First-principles data

BaCaAs2 (P-6m2) by r2SCAN+D4 -> cell volume per atom 31.3 Å³/atom
Pd2ScY (Fm-3m, #225), neutral Y-on-Sc antisite defect, 32-atom cell by OFR2 -> DOS within ~0.4 eV of EF 0.656 states/eV per atom
TiMn2S6 (C2/m), sheet, 1 layer by DFT-r2SCAN -> VBM depth below vacuum 5.92 eV
ordered Cs0.5Li0.5I (P4/nmm, #129), neutral native I interstitial, 64-atom cell by DFT-r2SCAN -> largest displacement magnitude among host-lattice atoms 0.516 Å